Within DFT-PBE, the hcp Co (0001) surface in P63/mmc, No. 194 (d_slab = 7.9 Å) is found to have a density of states within about 0.2 eV of the Fermi level of 0.769 states/eV per atom, a spin polarisation near the Fermi level of -60.34 % and a largest spin moment on one atom of 1.763 μB.
Within DFT-PBE, the CSi3 (11-20) surface in P3m1, No. 156 (d_slab = 6.8 Å) (remark: doubtful: it includes the strain energy of another functional's geometry) is found to have a surface energy of 0.62 J/m².
the CaF2-type NiSi2 (111) surface (d_slab = 9.3 Å) was studied in LDA (VWN) (remark: doubtful: it includes the strain energy of another functional's geometry), where its surface energy equals 1.28 J/m².
the VTaC2 (10-10) surface in R-3m, No. 166 (d_slab = 4.4 Å) was studied in DFT-PBEsol, where its density of states within about 0.2 eV of the Fermi level equals 0.732 states/eV per atom.